[rev-vdW-DF2] monoclinic Ni₃GeO₄ (#8), uniaxial strain ∥ [001]: -1%: volume = 10 Å³/atom
[DFT (PBE)] monoclinic Ta₂NbSbO₁₀ (#6), uniaxial strain ∥ [100]: -1%: volume = 14 Å³/atom
[Tersoff (force field)] rhombohedral GeSi₉ (#160): volume = 20 Å³/atom
[GFN1-xTB (tight binding)] orthorhombic Mo₂S₃Se (#25), (010)-plane biaxial strain: +1.2% (remark: doubtful: it relaxed to a cell whose proportions differ from the given one's by over 8%): volume = 19 Å³/atom